According to r2SCAN + transition-state theory, interstitial hydrogen in amorphous indium gallium zinc oxide (In:Ga:Zn = 2:1:1) (sample #8, 171 atoms) (remark: a learned potential made the glass; not checked against measurements) has a ratio of the proton's diffusivity to the deuteron's (at 100 °C) of 2.0.
At the r2SCAN + transition-state theory level, H interstitial in amorphous SnO₂ (sample #2, 156 atoms) (remark: a learned potential made the glass; not checked against measurements) shows a ratio of the proton's diffusivity to the deuteron's (at 100 °C) of 1.1, a ratio of the proton's diffusivity to the deuteron's (at 200 °C) of 1.2, a ratio of the proton's diffusivity to the deuteron's (at 300 °C) of 1.2 and a ratio of the proton's diffusivity to the deuteron's (at 400 °C) of 1.3.